{"compound": "NbZrAs", "space_group": "Pnma", "method": "r2SCAN meta-GGA", "first-neighbor distance r(Nb–As) [Å]": 2.63, "first-neighbor distance r(Zr–As) [Å]": 2.78}
{"compound": "Na3P4", "space_group": "R-3c", "method": "r2SCAN meta-GGA", "effective mass of electrons in the (001) plane [m₀]": 1.5, "m_e*[001] [m₀]": 0.68}
{"compound": "FrLaMnSe3", "space_group": "Cmcm", "method": "r²SCAN+rVV10", "m_e*[001] [m₀]": 1.3, "electron m* (∥ a) [m₀]": 3.3, "effective mass of electrons along the crystallographic b axis [m₀]": 17}
{"compound": "K3VMo3O13·2H2O", "space_group": "C2/m", "method": "r2SCAN meta-GGA", "hydrostatic pressure coefficient of the energy gap [meV/GPa]": -7.5, "calculated volumetric deformation potential of the energy gap [eV]": 0.23, "calculated volume deformation potential of the minimum direct band gap [eV]": 0.23, "bulk modulus −V(∂P/∂V) [GPa]": 30.7}